crystal & symmetry & case & method & remark & result \\
\hline
Ti$_8$Al$_2$C$_3$N$_3$ & P-3m1 & cell parameters taken from Hf$_8$Al$_2$C$_3$N$_3$ & PBE & - & average nearest-neighbor distance 2.296 Å; average first-shell bond length around the Ti site 2.234 Å \\
dolomite-type SrB$_2$SnO$_6$ & - & (0001) biaxial strain, ε = +3% & PBE & - & computed VBM–CBM gap 3.4 eV \\
Sc$_2$InBN$_4$ & P4/mmm & - & rSCAN & - & average DOS within approximately ±0.2 eV of the Fermi level 0.110 states/eV per atom \\
SiGe & Cm & -0.8% uniaxial strain along [010] & SevenNet-0 (machine-learned potential) & - & volume 22 Å3/atom \\
CuZn$_2$O$_3$ & R3 & at a pressure of 5 GPa & PBEsol & - & largest local magnetic moment (spin contribution) 0.462 Bohr magnetons \\
Sc$_2$PbSnO$_6$ & Pmm2 & - & PBE0 & - & computed minimum vertical band gap 3.079 eV \\
VCoSi & F-43m & ε_[001] = +1%, uniaxial & PET-OMat-S+D3(BJ) (machine-learned potential) & without LO-TO splitting & maximum zone-center phonon frequency (no LO-TO splitting) 374 1/cm \\
Hf3S4Se2 & P-3m1 & P-3m1 order with 17% unlike pairs & vdW-DF-cx & - & volume 23 Å3/atom \\